Simulation summary

Calculations on the reaction O-H* + HfCl4 → O-HfCl3* + HCl at a full inhibitor layer of bis(dimethylamino)dimethylsilane (bound by SiMe2(NMe2)2 + H* → SiC4H12N* + C2H7N; 1.8 per nm²) on OH-terminated amorphous Al2O3 (7.2 OH nm⁻²) (1.11 nm² of surface per supercell) with optB88-vdW//r2SCAN+rVV10 (remark: not checked against measurements; one patch of a glass that a learned potential made; the separated products may be too high; the slab has a lower form) yield a reaction energy (from the separated reactants to the separated products) of -0.05 eV.